DFT results

We ran r2SCAN on substitutional cadmium on the iron site (CdFe) in FeIr3 in Pm-3m, no. 221 (1-in-8 replacement) and found that its mean density of states in a window of roughly ±0.4 eV centred on EF is 0.924 states/eV per atom, its near-EF spin polarization is 19.85 % and its maximum local spin moment is 3.266 μ_B. When neutral antisite barium on the calcium sublattice (BaCa) (next to 12 Al, 3 Ba and 1 Ca) in ordered Ba0.25Ca0.75Al2 in R3m, no. 160 (48-atom supercell) is calculated with rVV10, the mean density of states in a window of roughly ±0.4 eV centred on EF is 0.519 states/eV per atom. When substitutional gallium on the indium site (GaIn) (next to 3 Ag and 9 In) in Ag3In4Sn in P3m1, no. 156 (1-in-16 replacement) is calculated with TASK (remark: doubtful), the mean density of states in a window of roughly ±0.4 eV centred on EF is 0.329 states/eV per atom. When substitutional indium on the tin site (InSn) in SnGe11 in R3, no. 146 (1-in-4 replacement) is calculated with PBEsol, the mean density of states in a window of roughly ±0.4 eV centred on EF is 0.104 states/eV per atom. We ran BLYP on substitutional zinc on the cobalt site (ZnCo) (site 1 of 6) in Co6Ni7Cu in P3m1, no. 156 (x_Zn = 16.7%) and found that its mean density of states in a window of roughly ±0.4 eV centred on EF is 1.198 states/eV per atom, its near-EF spin polarization is -58.92 %, its total spin magnetic moment of the cell is 11.94 μ_B and its maximum local spin moment is 1.762 μ_B. When In substituting for Si (8-fold site) in Sc2Pt4AlSi3 in P-4m2 (1 in 12) is calculated with r2SCAN+SOC, the mean density of states in a window of roughly ±0.4 eV centred on EF is 0.510 states/eV per atom. We ran r2SCAN on HfTa3C2 in P-3m1, no. 164 and found that its mean density of states in a window of roughly ±0.4 eV centred on EF is 0.464 states/eV per atom. When substitutional antimony on the niobium site (SbNb) in A15 Nb3Ge (1-in-24 replacement) is calculated with LDA, the mean density of states in a window of roughly ±0.4 eV centred on EF is 0.866 states/eV per atom. When Au substituting for Al in Ti3AlC2 in P63/mmc (1 in 8) is calculated with HSE12s, the mean density of states in a window of roughly ±0.4 eV centred on EF is 0.262 states/eV per atom. We ran PBEsol on Pd substituting for Pt in Ba6PtNi in P-31c (1 in 4) and found that its mean density of states in a window of roughly ±0.4 eV centred on EF is 0.857 states/eV per atom. When substitutional iron on the nickel site (FeNi) (12-fold site) in ordered Ni2Ge0.5Si0.5 in P4mm, no. 99 (1-in-16 replacement) is calculated with HSE03, the mean density of states in a window of roughly ±0.4 eV centred on EF is 0.257 states/eV per atom. When a neutral gallium monovacancy (VGa) (next to 8 Ga and 4 Hf) in ordered Hf0.5Zr0.5Ga3 in P4/mmm, no. 123 (32-atom supercell) is calculated with HSE12s, the mean density of states in a window of roughly ±0.4 eV centred on EF is 0.305 states/eV per atom. We ran r2SCAN+SOC on substitutional indium on the palladium site (InPd) in YPdAl5 in P4/mmm, no. 123 (1-in-4 replacement) and found that its mean density of states in a window of roughly ±0.4 eV centred on EF is 0.314 states/eV per atom. We ran r2SCAN on neutral antisite magnesium on the strontium sublattice (MgSr) in SrMgAgAl2 in Imm2, no. 44 (25-atom supercell) and found that its mean density of states in a window of roughly ±0.4 eV centred on EF is 0.440 states/eV per atom. We ran r2SCAN on substitutional tin on the zirconium site (Sn_{Zr}) in Zr2Ti2VN5 in R-3m, no. 166 (1-in-8 replacement) (remark: doubtful: the cells may differ in a second way, such as a distortion that only some of them made, so their differences needn't come from the stated change) and found that its mean density of states in a window of roughly ±0.4 eV centred on EF is 0.431 states/eV per atom. We ran LDA on Ru2B3 in P6_3/mmc, no. 194 and found that its mean density of states in a window of roughly ±0.4 eV centred on EF is 0.215 states/eV per atom.